Calculated properties

DFT-HSE06 gives the Sr–Y complex (Sr_{Hf}–Y_{Hf}) in monoclinic hafnium(IV) oxide (space group P21/c) (remark: the host may rearrange around Sr_Hf–Y_Hf(-1)) a total magnetisation (charge state -1) of 0 μ_B.
DFT-HSE06 predicts that C20H12FeN8Pd (space group P-1) has a calculated monolayer bandgap Eg of 2.66 eV.
DFT-r2SCAN gives the (110) surface of CuMg2AlSe4 (space group I-42m) (ending in CuAlSe2 over Mg2Se2, from the bulk band edges) an electron affinity of 3.71 eV.
r2SCAN with HSE06 band edges gives W on Mg's site in double perovskite Ba2MgWO6 (space group Fm-3m) a number of unpaired electrons (q = +4) of 0.00, a number of unpaired electrons (q = +3) of 1, a number of unpaired electrons (q = +1) of 3, a number of unpaired electrons (q = 0) of 0.00 and a number of unpaired electrons (q = -2) of 0.00.
DFT-r2SCAN gives the TlYbS2(10-11) surface (space group R-3m) (outermost layer a half-occupied layer of Tl, subsurface S) a local moment on the ytterbium atoms nearest the surface of 0.68 μ_B.
DFT-HSE06 predicts that Al on Si's site next to a vacancy of O in α-quartz SiO2 (space group P3221) has a total magnetisation (charge state +1) of 0 μ_B and a total magnetisation (charge state -1) of 0 μ_B.
r2SCAN+rVV10 predicts that the Hg3TeSe2(110) surface (space group Cc) (outermost layer Te, subsurface Hg and Te) has a work function of 5.09 eV.
DFT-HSE06 gives the vacancy–F complex (V_{Si}–F_{i}) in diamond cubic elemental silicon (space group Fd-3m) a (+1/0) CTL above the VBM of 0.37 eV, a (+1/0) CTL below the CBM of 0.77 eV, a (0/-1) CTL above the VBM of 0.94 eV and a (0/-1) CTL below the CBM of 0.21 eV.
DFT-r2SCAN gives a small electron polaron in BaZn3Sn4O12 (space group Im-3) (remark: no self-trapped carrier was found) a trapping energy E_trap of 0.00 eV.
r2SCAN+rVV10 with HSE06 band edges predicts that Sn on Zr's site in ZrSnF6 (space group P2/c) (remark: further charges may be stable) has a full width at half maximum of the emission band at room temperature for electron capture at charge -1 of 0.79 eV.
DFT-r2SCAN predicts that the neutral Fe vacancy in ζ-FeZn13 (under iron-rich conditions) has a formation enthalpy of 0.92 eV.
DFT-HSE06 predicts that the Cs2NaC6N9(21-30) surface (space group P63/m) (outermost layer a half-occupied layer of N, subsurface C, CN (out of CN2), N, NaN0.5 (out of NaN), N, C, CN (out of CN2), Cs, 1.5 N (out of 2 N) and C, from the bulk band edges) has an electron affinity of 1.39 eV.
DFT-HSE06 predicts that P on Si's site next to a vacancy of Si in zinc-blende SiGe (space group F-43m) (an ordered alloy) (remark: P_Si–v_Si(-1) can rearrange into a lower defect; P_Si–v_Si can rearrange into a lower defect; another spin is within 0.1 eV) has a total magnetisation (charge state -1) of 2 μ_B.
DFT-HSE06 gives Cr replacing Sb in stibnite diantimony trisulfide (space group Pnma) (4c site (0.35, 0.25, 0.96)) a zero-phonon line (ZPL) for hole capture at q = -1 of 1.09 eV, a Franck–Condon relaxation energy on hole trapping by the -1 charge state of 0.62 eV, an average phonon energy for hole capture in charge state -1 of 28 meV, a lower bound to the Huang-Rhys S factor for hole capture at a centre in charge state -1 of 22.2, a classical NMP hole-capture barrier (initial charge state -1) of 0.09 eV and a photoluminescence peak energy for radiative recombination of a valence-band hole with the defect in charge state -1 of 0.47 eV.
DFT-r2SCAN gives the O–Te complex (O_{As}–Te_{As}) in zinc blende aluminium arsenide (remark: the host may rearrange around O_As–Te_As(0)) a pair binding energy (O_{As}^{-1} + Te_{As}^{+1} -> (O_{As}-Te_{As})^{0}, energy cost of separating the pair) of 0.88 eV.
r2SCAN+rVV10 gives BaGa2Br6 (space group R3) a convex hull distance ΔE_hull of 36 meV atom⁻¹, a crystal binding energy relative to isolated atoms of 3.29 eV atom⁻¹ and a ρ of 3.96 g cm⁻³.